Calculated properties

Formula; System; Method; Result
monoclinic P21/c HfO2; εxx = εyy = +2% referred to the polar phase's (011) plane, this phase's own lowest-energy orientation; r2SCAN+rVV10; "average Bader charge of Hf 2.72 e; average Bader charge of O -1.36 e"
orthorhombic antipolar polymorph of Hf0.5Zr0.5O2 with Pbca symmetry; εxx = εyy = +3% referred to the polar phase's (111) plane, this phase's own lowest-energy orientation, one SQS realization, Hf16Zr16O64; r2SCAN+rVV10; "average Bader charge of Hf 2.74 e; average Bader charge of Zr 2.69 e; average Bader charge of O -1.36 e"